Calculated properties

Si in place of one W atom 1.2 Å below the Si-terminated tetragonal WSi2(112) surface, Si shifts off the site during geometry optimization | rev-vdW-DF2 | perpendicular height of silicon measured from the outermost atoms of the clean surface: -0.41 Å | Δr(Si) relative to the lattice site: 1.29 Å | shortest distance from the Si atom to another Si atom: 2.39 Å | partial charge on Si from Bader analysis: -0.10 e | maximum host-atom displacement: 1.14 Å
substitutional Si at the Al site 4.1 Å below the Al/Co-terminated CoAl(110) surface | rev-vdW-DF2 | perpendicular height of silicon measured from the outermost atoms of the clean surface: -4.13 Å | Δr(Si) relative to the lattice site: 0.01 Å | shortest d(Si–Co): 2.36 Å | shortest d(Si–Al): 2.86 Å | partial charge on Si from Bader analysis: 0.26 e | maximum host-atom displacement: 0.08 Å
atomic Si on the Al-terminated Al3Ta(110) surface, 1.4 Si atoms/nm², most stable site | rev-vdW-DF2 (remark: metastable, as a structure with a displaced host atom lies lower) | perpendicular height of silicon measured from the outermost atoms of the clean surface: 1.06 Å | shortest d(Si–Al): 2.47 Å | partial charge on Si from Bader analysis: -1.23 e
Si in place of one Zr atom 4.3 Å below the Si-terminated ZrSi2(021) surface, axes c < a < b | rev-vdW-DF2 | perpendicular height of silicon measured from the outermost atoms of the clean surface: -4.03 Å | Δr(Si) relative to the lattice site: 0.70 Å | shortest distance from the Si atom to another Si atom: 2.37 Å | partial charge on Si from Bader analysis: 0.06 e | maximum host-atom displacement: 0.23 Å
stepped Rh(211) with one Rh atom at a depth of 4.5 Å replaced by Si | rev-vdW-DF2 | perpendicular height of silicon measured from the outermost atoms of the clean surface: -4.57 Å | Δr(Si) relative to the lattice site: 0.03 Å | shortest d(Si–Rh): 2.63 Å | partial charge on Si from Bader analysis: 0.67 e | maximum host-atom displacement: 0.05 Å
Si absorbed interstitially just under the Al-terminated (001) surface of CuAl₂ (θ phase), Si areal density 1.4 nm⁻², energetically preferred site between 2.15 and 4.3 Å deep | rev-vdW-DF2 (remark: a whole plane shifted sideways, so it may depend on the slab's size; metastable, as a structure with a displaced host atom lies lower) | perpendicular height of silicon measured from the outermost atoms of the clean surface: -2.57 Å | shortest d(Si–Al): 2.48 Å | shortest d(Si–Cu): 2.50 Å | partial charge on Si from Bader analysis: -1.50 e
Si antisite (Ni site, 1.7 Å below the surface) in Ni/Si-terminated NiSi(111), c > a > b cell setting | rev-vdW-DF2 (remark: metastable, as the impurity lies lower away from the site) | perpendicular height of silicon measured from the outermost atoms of the clean surface: -1.44 Å | Δr(Si) relative to the lattice site: 0.30 Å | shortest distance from the Si atom to another Si atom: 2.42 Å | shortest d(Si–Ni): 2.52 Å | partial charge on Si from Bader analysis: 0.04 e | maximum host-atom displacement: 0.45 Å
Si* on Cu(111), Si at its most stable site, 2.0 atoms/nm² | rev-vdW-DF2 | perpendicular height of silicon measured from the outermost atoms of the clean surface: 1.76 Å | shortest d(Si–Cu): 2.31 Å | partial charge on Si from Bader analysis: 0.31 e
atomic Si on the Ru(10-10) surface, 1.4 Si atoms/nm², most stable site | rev-vdW-DF2 | perpendicular height of silicon measured from the outermost atoms of the clean surface: 1.31 Å | shortest d(Si–Ru): 2.45 Å | partial charge on Si from Bader analysis: 0.36 e
substitutional Si at the Sc site 2.6 Å below the Al/Sc-terminated Al₃Sc(111) surface | rev-vdW-DF2 | perpendicular height of silicon measured from the outermost atoms of the clean surface: -2.05 Å | Δr(Si) relative to the lattice site: 0.54 Å | shortest d(Si–Al): 2.72 Å | partial charge on Si from Bader analysis: -1.08 e | maximum host-atom displacement: 0.15 Å
Si in place of one Al atom 2.1 Å below the Al/Ru-terminated RuAl(110) surface | rev-vdW-DF2 | perpendicular height of silicon measured from the outermost atoms of the clean surface: -2.16 Å | Δr(Si) relative to the lattice site: 0.04 Å | shortest d(Si–Ru): 2.50 Å | shortest d(Si–Al): 2.99 Å | partial charge on Si from Bader analysis: 0.69 e | maximum host-atom displacement: 0.12 Å
Si in place of one N atom 4.8 Å below the N-terminated ε-TaN(10-11) surface | rev-vdW-DF2 | perpendicular height of silicon measured from the outermost atoms of the clean surface: -4.75 Å | Δr(Si) relative to the lattice site: 0.14 Å | shortest d(Si–Ta): 2.27 Å | partial charge on Si from Bader analysis: -0.39 e | maximum host-atom displacement: 0.32 Å
Al-terminated Al₃Ti(110) with one Ti atom 4.0 Å below the surface replaced by Si, Si shifts off the site during geometry optimization | rev-vdW-DF2 | perpendicular height of silicon measured from the outermost atoms of the clean surface: -2.42 Å | Δr(Si) relative to the lattice site: 1.61 Å | shortest d(Si–Al): 2.51 Å | shortest d(Si–Ti): 2.85 Å | partial charge on Si from Bader analysis: -1.58 e | maximum host-atom displacement: 1.20 Å
Si-on-Ni antisite defect 3.8 Å under the Si-terminated (111) face of NiSi₂ | rev-vdW-DF2 | perpendicular height of silicon measured from the outermost atoms of the clean surface: -3.71 Å | Δr(Si) relative to the lattice site: 0.10 Å | shortest distance from the Si atom to another Si atom: 2.46 Å | partial charge on Si from Bader analysis: -0.08 e | maximum host-atom displacement: 0.24 Å
single Si_Al defect 5.7 Å beneath the Al-terminated NiAl(100) surface | rev-vdW-DF2 | perpendicular height of silicon measured from the outermost atoms of the clean surface: -5.74 Å | Δr(Si) relative to the lattice site: 0.02 Å | shortest d(Si–Ni): 2.41 Å | shortest d(Si–Al): 2.86 Å | partial charge on Si from Bader analysis: 0.23 e | maximum host-atom displacement: 0.08 Å
Si in place of one Mo atom 4.6 Å below the Si-terminated hexagonal MoSi2(10-11) surface | rev-vdW-DF2 | perpendicular height of silicon measured from the outermost atoms of the clean surface: -4.20 Å | Δr(Si) relative to the lattice site: 0.66 Å | shortest distance from the Si atom to another Si atom: 2.42 Å | shortest d(Si–Mo): 2.69 Å | partial charge on Si from Bader analysis: -0.04 e | maximum host-atom displacement: 0.33 Å